RuSnSe (space group P21/c) by MS1 → D(E) averaged from about 0.4 eV below to about 0.4 eV above EF 0.705 states/eV per atom
CuIn5Ni6 (space group P-6m2, hexagonal), gallium atom occupying an indium lattice site (site 2 of 4), 1 in 15 by DFT (LDA) → D(E) averaged from about 0.4 eV below to about 0.4 eV above EF 0.565 states/eV per atom
Ru5Si4Ta(110) surface (space group P4/mmm, tetragonal), 4.1 Å film by DFT (r2SCAN) → surface energy per unit area 2.15 J m-2
FeGeK2Te4 (space group I-42m, tetragonal) by rVV10 → computed energy gap between occupied and unoccupied states 0.183 eV
CdZn4S2Te3 (space group R3m), (11-20) surface, 4.2 Å film by hybrid DFT (HSE06) → computed lowest direct band-gap energy E_dir 3.296 eV
Au6InSn3 (space group Cmc21) by optPBE-vdW (remark: doubtful: it includes the strain energy of another functional's geometry) → enthalpy of formation -0.05 eV atom⁻¹
BeTe4Zn3(100) surface (space group I-42m, tetragonal), 11.9 Å film by DFT-PBEsol → surface energy per unit area 0.90 J m-2
AgAl2CuSe4(100) surface (space group I-42m, tetragonal), 8.4 Å film by hybrid DFT (HSE06) → surface energy per unit area 0.92 J m-2
AlGa6Sb7 (space group Cm, monoclinic), neutral gallium monovacancy (site 6 of 6), 42-atom cell by DFT (r2SCAN) → largest atomic spin magnetic moment 0.144 μB
TiNb2Ge2 (space group P4/mbm), (100) surface, 10.1 Å film by DFT (r2SCAN) → surface energy per unit area 2.53 J m-2
Ga2Se6Zn3 (space group R3, rhombohedral), neutral gallium monovacancy (site 1 of 2), 44-atom cell, from the pure elements by DFT (r2SCAN) → E_form 4.60 eV
Sc6Pd5In (space group C2/m), neutral Pd vacancy (site 3 of 3), 24-atom cell by TM → D(E) averaged from about 0.4 eV below to about 0.4 eV above EF 0.746 states/eV per atom
AsNb2P(010) surface (space group Imm2, orthorhombic), 5.1 Å film by DFT-PBEsol → surface energy per unit area 2.66 J m-2
Ba2Mg3In4Al (space group C222), Sn substituting for Mg (4-fold site), 1 in 9 by DFT (r2SCAN) → unit-cell parameter a 6.837 Å, cell length b 6.881 Å, cell parameter along the c axis 12.26 Å, average distance from the dopant site to its 4 nearest neighbors 2.935 Å, relative change in volume per atom 0.369 %
CuLaY2 (space group P4/mmm, tetragonal) by MACE-MPA-0 (machine-learned potential) → elastic modulus C44 29.84 GPa, ν (Hill average) 0.259, aggregate compressional wave velocity VP 3.804 km/s, shear sound speed (polycrystalline) 2.169 km/s, ΘD (elastic) 236.6 K
FeCr2O4 (space group Cmcm), neutral Cr-on-Fe antisite, 42-atom cell by HSEsol → computed energy gap between occupied and unoccupied states 2.474 eV, total magnetic moment per cell 0.000 μB, largest atomic spin magnetic moment 3.656 μB